r2SCAN run on Zr2Ti3Ni2 (C2/m), (110) surface, 14.3 Å film finished: work function = 3.8 eV
r2SCAN run on La5Ag4Cu (P4/mmm), (101) surface, 14.5 Å film finished: work function = 3.2 eV
PBEsol run on hexagonal chromium disilicide, (0001) surface, 10.5 Å film finished: work function = 4.3 eV [experiment: CrSi2 (P6222): work function 3.78 eV]
r2SCAN run on Zr4SnC2Sb (P-6m2), (11-20) surface, 8.4 Å film finished: work function = 3.7 eV
r2SCAN run on Mn4RhCo3 (I4/mmm), (100) surface, 8.1 Å film finished: work function = 4.3 eV
r2SCAN run on Co2PtNi3 (R-3m), (0001) surface, 18.5 Å film finished: work function = 4.8 eV
HISS run on NiSn2 (Pnma), (010) surface, 6.0 Å film finished: work function = 4.4 eV
HSE12s run on RuCoNiAl, thin film exposing the (100) face, about 7 Å thick, with Ir for the outermost Al (remark: doubtful) finished: work function = 4.5 eV
HSE06 run on UReB4 (Cmmm), (010) surface, 13.9 Å film finished: work function = 3.1 eV
HISS run on Sc3Se2S (Immm), (001) surface, 5.7 Å film finished: work function = 2.9 eV
HSE06 run on B19 VPt, (001) surface, 19.0 Å film finished: work function = 4.8 eV
rVV10 run on Li2OsCl6 (R-3), nanosheet, 2 layers finished: work function = 6.3 eV
HSE06 run on PtPd3 (I4/mmm), (100) surface, 5.8 Å film finished: work function = 5.3 eV
GAM run on Pt2PdSi4 (R-3m), (11-20) surface, 9.6 Å film finished: work function = 4.7 eV
PBEsol run on TaNb2W2Si10 (Fmmm), (001) surface, 11.4 Å film finished: work function = 4.5 eV
r2SCAN run on CaPt6B2 (P6/mmm), (10-11) surface, 14.4 Å film finished: work function = 5.0 eV
HSE12s run on La2PdGa10, thin film exposing the (101) face, about 13 Å thick (on the ordered crystal's own axes) finished: work function = 4.1 eV
r2SCAN run on PtAu2 (P-3m1), (0001) surface, 14.1 Å film finished: work function = 5.3 eV
PBEsol run on Ru4Ir4Ni (I4/mmm), (100) surface, 8.0 Å film finished: work function = 4.7 eV
r2SCAN run on TaW5Mo4 (P4/mmm), (110) surface, 6.7 Å film finished: work function = 4.8 eV
optB88-vdW run on YZn3, thin film exposing the (001) face, about 10 Å thick, with Li for the outermost Zn finished: work function = 2.8 eV
HISS run on Ti2Co3Si (P63/mmc), (10-10) surface, 4.1 Å film finished: work function = 4.1 eV
r2SCAN run on Sc3Zn2Ga (P4/mmm), (110) surface, 9.3 Å film finished: work function = 4.0 eV
rVV10 run on Ni5AsTe2 (I4/mmm), nanosheet, 2 layers finished: work function = 4.3 eV
r2SCAN run on Ti5Ru4Pd (P4/mmm), (101) surface, 9.0 Å film finished: work function = 3.8 eV
PBEsol run on MoPt2 (Immm), (001) surface, 12.4 Å film finished: work function = 5.6 eV
HISS run on Cr2TaNbC4 (R-3m), (11-20) surface, 4.6 Å film (remark: doubtful) finished: work function = 4.4 eV
r2SCAN run on Ca2Al3 (Fdd2), (100) surface, 12.7 Å film finished: work function = 3.1 eV
r2SCAN run on MgY8S4 (I4/m), (101) surface, 3.7 Å film finished: work function = 3.1 eV
HISS+SOC run on Y5TiN6 (C2/m), (010) surface, 5.0 Å film (remark: doubtful) finished: work function = 2.2 eV
HSE03 run on Hf5C4N (I4/m), (100) surface, 10.9 Å film (remark: doubtful) finished: work function = 3.4 eV
r2SCAN run on YPd2Sb (P63/mmc), (10-10) surface, 11.7 Å film finished: work function = 3.5 eV